crystal & symmetry & case & theory & remark & result \\
\hline
indium aluminum gallium oxide In$_2$AlGaO$_6$ & R3, no. 146 & +2% (0001) biaxial strain & PET-OMat-S (machine-learned potential) & - & E(ε) − E(0) 10.38 meV/atom; average in-plane normal stress (+ tensile, − compressive) 7.368 GPa \\
ReO3-type tungstic oxide & - & -3% [110] uniaxial strain, lateral dimensions fixed & PET-OMAD-S (machine-learned potential) & - & E(ε) − E(0) 15.80 meV/atom; σ$_{uniaxial}$ (tensile > 0) -12.51 GPa \\
Au5Pd3Sn8 & P-3m1 & -1.5% biaxial strain in the (0001) plane & PET-MAD-S 1.6 (machine-learned potential) & - & E(ε) − E(0) 4.223 meV/atom; average in-plane normal stress (+ tensile, − compressive) -1.940 GPa \\
O1-nickel dioxide & - & (0001)-plane biaxial strain: +1%, cell clamped out of plane & PBE+D3(BJ) & - & E(ε) − E(0) 2.175 meV/atom; average in-plane normal stress (+ tensile, − compressive) 3.855 GPa \\
InSbSeTe$_2$ & R3m, no. 160 & uniaxial strain ∥ [1$\bar{1}$00]: -1.5% & PBE+D3(BJ) & - & E(ε) − E(0) 1.124 meV/atom; σ$_{uniaxial}$ (tensile > 0) -0.828 GPa \\
ordered Sc$_{0.5}$In$_{0.5}$N & R$\bar{3}$m, no. 166 & uniaxial strain ∥ [1$\bar{1}$00]: +1.5% & DFT (r2SCAN) & doubtful: it includes the strain energy of another functional's geometry & E(ε) − E(0) 5.635 meV/atom \\
magnesium cadmium gallium oxide MgCdGa$_4$O$_8$ & F$\bar{4}$3m, no. 216 & +2% (001) biaxial strain & SevenNet-0+D3(BJ) (machine-learned potential) & - & E(ε) − E(0) 3.865 meV/atom; average in-plane normal stress (+ tensile, − compressive) 2.705 GPa \\
strontium zirconium tin oxide Sr$_2$ZrSnO$_6$ & I4/m, no. 87 & +0.75% (100) biaxial strain & rigid-ion Morse (force field) & - & E(ε) − E(0) 1.490 meV/atom; average in-plane normal stress (+ tensile, − compressive) 2.285 GPa \\
MoSeTe & R3m & +1% biaxial strain in the (0001) plane & PBE+D3(BJ) & - & E(ε) − E(0) 2.223 meV/atom; average in-plane normal stress (+ tensile, − compressive) 1.754 GPa \\
ordered In$_{0.5}$Ga$_{1.5}$O$_3$ & Cm, no. 8 & uniaxial strain ∥ [100]: -1% & vdW-DF2 & - & E(ε) − E(0) 0.429 meV/atom; σ$_{uniaxial}$ (tensile > 0) -1.091 GPa \\
GaAl$_2$As$_2$P & Cm, no. 8 & uniaxial strain ∥ [100]: +1.2% & DFT (LDA) & doubtful: it includes the strain energy of another functional's geometry & E(ε) − E(0) 3.889 meV/atom \\
ordered Zr$_{0.5}$Ti$_{0.5}$O$_2$ & P2/c, no. 13 & -2.4% (001) biaxial strain & DFT-PBEsol & - & E(ε) − E(0) 12.22 meV/atom; average in-plane normal stress (+ tensile, − compressive) -6.191 GPa \\
TaW$_3$GeSi$_7$ & Cm, no. 8 & +4.5% [010] uniaxial strain, lateral dimensions fixed & DFT (r2SCAN) & - & E(ε) − E(0) 29.03 meV/atom; σ$_{uniaxial}$ (tensile > 0) 14.63 GPa \\
In$_2$Ga$_4$P$_5$As & Cm, no. 8 & uniaxial strain ∥ [100]: -3.6% & PET-OMAD-S+D3(BJ) (machine-learned potential) & - & E(ε) − E(0) 8.844 meV/atom; σ$_{uniaxial}$ (tensile > 0) -3.556 GPa \\
zeta phase FeZn$_{13}$ & - & (001)-plane biaxial strain: +1.5%, cell clamped out of plane & DFT-PBEsol & doubtful & E(ε) − E(0) 4.188 meV/atom \\
scandium niobate & Cmmm, no. 65 & +1.5% [100] uniaxial strain, lateral dimensions fixed & MACE-MPA-0 (machine-learned potential) & - & E(ε) − E(0) 3.668 meV/atom; σ$_{uniaxial}$ (tensile > 0) 6.296 GPa \\
In$_3$GaPAs$_3$ & Pm, no. 6 & +2.4% (100) biaxial strain & PET-MAD-S 1.6+D3(BJ) (machine-learned potential) & - & E(ε) − E(0) 7.232 meV/atom; average in-plane normal stress (+ tensile, − compressive) 1.839 GPa \\
barium zirconium titanium oxide Ba$_2$ZrTiO$_6$ & P4/mmm, no. 123 & uniaxial strain ∥ [001]: +2% & DFT (r2SCAN) & - & E(ε) − E(0) 4.073 meV/atom; σ$_{uniaxial}$ (tensile > 0) 4.911 GPa \\
ordered Cd$_{0.5}$Zn$_{0.5}$O & P3m1, no. 156 & (10$\bar{1}$0)-plane biaxial strain: +1.5%, cell clamped out of plane & HSEsol & doubtful: it includes the strain energy of another functional's geometry & E(ε) − E(0) 14.32 meV/atom \\
ordered Sn$_{0.25}$Si$_{0.75}$ & P3m1, no. 156 & shear strain of +3% between the [11$\bar{2}$0] and [0001] directions & PET-OMAD-S (machine-learned potential) & - & E(ε) − E(0) 1.914 meV/atom; stress in shear 0.866 GPa \\
ordered Ge$_{0.25}$Si$_{0.75}$ & P3m1, no. 156 & uniaxial strain ∥ [0001]: +0.8% & GFN1-xTB (tight binding) & - & E(ε) − E(0) 0.644 meV/atom; σ$_{uniaxial}$ (tensile > 0) 1.139 GPa \\
magnesium metagermanate & Cm, no. 8 & shear strain of +3% between the [010] and [100] directions & SevenNet-0 (machine-learned potential) & - & E(ε) − E(0) 1.884 meV/atom; stress in shear 1.788 GPa \\
GeSc$_2$Te$_4$ & - & 2D sheet, strained +1.2% along both in-plane axes & rev-vdW-DF2 & - & E(ε) − E(0) 1.585 meV/atom; mean in-plane stress (σ$_{xx}$ + σ$_{yy}$)/2 (negative in compression) 1.323 N/m \\
In$_3$GaSe$_3$S & P3m1, no. 156 & -3% (0001) biaxial strain & DFT (LDA) & - & E(ε) − E(0) 14.80 meV/atom; average in-plane normal stress (+ tensile, − compressive) -3.145 GPa \\
Pb3CdSe4 & C2/m & +3% biaxial strain in the (100) plane, other dimensions held & DFT-PBEsol & - & E(ε) − E(0) 16.82 meV/atom; average in-plane normal stress (+ tensile, − compressive) 3.212 GPa \\
Sn3SiO8 & Immm & +2.25% biaxial strain in the (001) plane, other dimensions held & rigid-ion Morse (force field) & - & E(ε) − E(0) 18.37 meV/atom; average in-plane normal stress (+ tensile, − compressive) 11.17 GPa \\
gallium indium oxide GaInO$_3$ & R32, no. 155 & uniaxial strain ∥ [0001]: -0.75% & MACE-MPA-0+D3(BJ) (machine-learned potential) & - & E(ε) − E(0) 0.388 meV/atom; σ$_{uniaxial}$ (tensile > 0) -1.453 GPa \\
calcium lanthanum aluminum oxide CaLaAlO$_4$ & I4mm, no. 107 & +2% (110) biaxial strain & DFT-PBE & - & E(ε) − E(0) 8.431 meV/atom; average in-plane normal stress (+ tensile, − compressive) 5.519 GPa \\
intermetallic LaPt$_5$ & P6/mmm, no. 191 & shear strain of +1.8% between the [1$\bar{1}$00] and [11$\bar{2}$0] directions & DFT (r2SCAN) & - & E(ε) − E(0) 1.239 meV/atom; stress in shear 1.185 GPa \\
titanium mononitride & - & +2.4% (111) biaxial strain & PET-MAD-S 1.6 (machine-learned potential) & - & E(ε) − E(0) 14.45 meV/atom; average in-plane normal stress (+ tensile, − compressive) 9.987 GPa \\
Hf$_2$Zr$_4$CB$_5$ & P3m1, no. 156 & uniaxial strain ∥ [0001]: -1% & PET-OMat-S (machine-learned potential) & - & E(ε) − E(0) 0.547 meV/atom; σ$_{uniaxial}$ (tensile > 0) -1.227 GPa \\
Cs$_2$SnGeBr$_3$Cl$_3$ & Pmmm, no. 47 & -1.5% (001) biaxial strain & DFT-PBEsol & doubtful & E(ε) − E(0) 3.515 meV/atom \\